Computed values

With DFT-r2SCAN, we obtain for a two-Si-backed N dangling-bond trap near the Si3N4-on-Si(001) interface (4.4 Å into the amorphous Si3N4 from interface 1, total charge 0, reaction: N• + H2 → N-H + H) (remark: one path at one site in one model; the products have a lower arrangement; not checked against measurements) a back-reaction barrier, Eb,rev of 0.40 eV.